Calculated properties

- amorphous gallium-zinc oxide (2:1 Ga:Zn), Ga atom (bonded to 4 O; 2.90 Å from the defect) at interstitial H (charge +1; as a hydroxyl; nearest metals Zn at 2.3 Å, Ga at 2.4 Å, Ga at 2.9 Å, Zn at 3.0 Å and Ga at 3.1 Å): DFT (r2SCAN) (remark: not checked against measurements; a learned potential made the glass; includes a lasting rearrangement of the glass; without the cell's charged background, about 0.2 eV higher per unit of positive charge; with the core hole its sign may differ) initial-state gallium 1s core-electron binding energy minus its mean value in the film without defects 0.22 eV, initial-state contribution to the Ga 1s binding energy shift, referenced to the same atom with no defect present 0.03 eV
- amorphous In-Ga-Zn-O (In:Ga:Zn = 2:3:1), Ga atom (bonded to 4 O; 3.41 Å from the defect) at an O vacancy holding one H (charge +1; as H on metal; the missing O was bonded to 1 In and 2 Ga; nearest metals Ga at 1.8 Å, In at 2.2 Å, Ga at 2.5 Å, Ga at 3.4 Å and Ga at 3.8 Å): DFT (r2SCAN) (remark: not checked against measurements; a learned potential made the glass; without the cell's charged background, about 0.2 eV higher per unit of positive charge; with the core hole its sign may differ) initial-state gallium 1s core-electron binding energy minus its mean value in the film without defects -0.09 eV, initial-state contribution to the Ga 1s binding energy shift, referenced to the same atom with no defect present -0.21 eV
- amorphous indium-gallium oxide (1:5 In:Ga), Ga atom (bonded to 4 O; 3.67 Å from the defect) at an O vacancy (charge +2; the missing O was bonded to 1 In and 2 Ga; nearest metals Ga at 2.1 Å, In at 2.3 Å, Ga at 3.1 Å, Ga at 3.5 Å and In at 3.6 Å): DFT (r2SCAN) (remark: not checked against measurements; a learned potential made the glass; without the cell's charged background, about 0.2 eV higher per unit of positive charge; with the core hole its sign may differ) initial-state gallium 1s core-electron binding energy minus its mean value in the film without defects 0.26 eV, initial-state contribution to the Ga 1s binding energy shift, referenced to the same atom with no defect present 0.25 eV
- amorphous In-Ga-Zn-O (In:Ga:Zn = 1:4:1), Ga atom (bonded to 4 O; 3.65 Å from the defect) at an O vacancy (charge 0; the missing O was bonded to 3 Ga and 1 Zn; nearest metals Ga at 1.4 Å, Ga at 1.8 Å, Ga at 2.4 Å, Zn at 2.5 Å and Ga at 3.7 Å): DFT (r2SCAN) (remark: not checked against measurements; a learned potential made the glass; with the core hole its sign may differ) initial-state gallium 1s core-electron binding energy minus its mean value in the film without defects -0.59 eV, initial-state contribution to the Ga 1s binding energy shift, referenced to the same atom with no defect present -0.08 eV
- amorphous gallium-zinc oxide (5:1 Ga:Zn), Ga atom (bonded to 4 O; 3.87 Å from the defect) at an O vacancy (charge 0; the missing O was bonded to 3 Ga; nearest metals Ga at 1.5 Å, Ga at 1.6 Å, Ga at 2.8 Å, Ga at 3.1 Å and Ga at 3.7 Å): DFT (r2SCAN) (remark: not checked against measurements; a learned potential made the glass; with the core hole its sign may differ) initial-state gallium 1s core-electron binding energy minus its mean value in the film without defects 0.33 eV, initial-state contribution to the Ga 1s binding energy shift, referenced to the same atom with no defect present 0.16 eV
- amorphous indium-gallium oxide (1:2 In:Ga), Ga atom (bonded to 4 O; 3.65 Å from the defect) at interstitial H (charge +1; as a hydroxyl; nearest metals Ga at 2.4 Å, Ga at 2.4 Å, Ga at 3.0 Å, Ga at 3.1 Å and In at 3.4 Å): DFT (r2SCAN) (remark: not checked against measurements; a learned potential made the glass; without the cell's charged background, about 0.2 eV higher per unit of positive charge; with the core hole its sign may differ) initial-state gallium 1s core-electron binding energy minus its mean value in the film without defects -0.20 eV, initial-state contribution to the Ga 1s binding energy shift, referenced to the same atom with no defect present 0.15 eV